Simulation summary

formula & symmetry & case & functional & remark & result \\
\hline
an extra Ni atom in amorphous Zr2Al2O7 & - & charge +2, mean over cells & HSE06 on r2SCAN geometries & not checked against measurements; a learned potential made the glass & barrier to migrate 10 Å from its lowest site 2.68 eV \\
Ta & Im$\bar{3}$m & pure shear stress on the (123) plane in the [11$\bar{1}$] direction & r²SCAN & - & shortest Ta-Ta distance (among the unstrained crystal's neighbours, at the first peak of stress) 2.83 Å; longest Ta-Ta distance (among the unstrained crystal's neighbours, at the first peak of stress) 3.42 Å \\
CuAu-I ordered InGaAs2 & P-4m2 & Ag on Ga's site, an ordered alloy, in its lowest form at each charge & r²SCAN & one charge would lose its carrier to a band; not checked against measurements & transition level above valence band (-1/-2) 0.40 eV; pressure coefficient of the transition level's height above the valence band (-1/-2) 12 meV/GPa; pressure coefficient of the transition level's depth below the conduction band (-1/-2) 84 meV/GPa \\
adsorbed SiI$_{4}$ on Si/Ti-terminated Ti$_{5}$Si$_{3}$(0001) & - & - & rev-vdW-DF2 & this method missed its lab check; the program warned about an electronic state; some starts fell apart, so it may be short-lived & adsorption energy (negative if bound) -2.30 eV; formation energy (against HI(g), SiH4(g) and H2(g)) -4.97 eV \\
In-Ga-Zn oxide (amorphous, 3:2:1 metal atomic ratio) & - & In atom (with a share of the trapped electrons; neighbours O at 2.17, 2.18, 2.23, 2.25 and 2.27 Å; nearest metal Ga at 2.70 Å; 4.92 Å from the defect) at an O vacancy holding one H (charge -1; as H on metal; the missing O was bonded to 1 In and 2 Ga; nearest metals Ga at 1.8 Å, In at 2.4 Å, Ga at 2.8 Å, In at 3.4 Å and Ga at 3.5 Å) & HSE06 on r2SCAN geometries & such values missed their lab check, which had only other elements; a learned potential made the glass; it may ionize in a larger cell; metals trap two of the electrons, and in HSE06 such forms are almost never as stable as charge +1 & quadrupole coupling C_Q of ¹¹⁵In 145 MHz; field-gradient asymmetry η 0.85 \\
gaseous Fe(CO)2(NO) & - & name: dicarbonyl(nitrosyl)iron & binary-encounter-Bethe (BEB) theory on G0W0 levels//ωB97X-D3(BJ) & not checked against measurements; spin-contaminated & total electron-impact ionization cross section at 8 eV 0.0232 Å²; total electron-impact ionization cross section at 10 eV 0.411 Å²; total electron-impact ionization cross section at 12 eV 0.996 Å²; total electron-impact ionization cross section at 15 eV 1.81 Å²; total electron-impact ionization cross section at 20 eV 3.94 Å²; total electron-impact ionization cross section at 30 eV 7.83 Å² \\
cyclo[CH$_{2}$CH$_{2}$CHCHCH]* → CpH* + H* on Rh(100) & - & - & r2SCAN+rVV10//rev-vdW-DF2 & not checked against measurements & reaction energy (each species adsorbed separately) -0.62 eV \\
Si-terminated HfSi(210) slab (bulk axes b < c < a) with adsorbed cyclic C(CH$_{3}$)CH$_{2}$CH$_{2}$CH$_{2}$CH & - & - & rev-vdW-DF2 & this method missed its lab check on binding energies & harmonic free energy of adsorption at 10 Pa (200 °C) 0.35 eV; harmonic free energy of adsorption at 10 Pa (300 °C) 0.61 eV; harmonic free energy of adsorption at 10 Pa (400 °C) 0.86 eV \\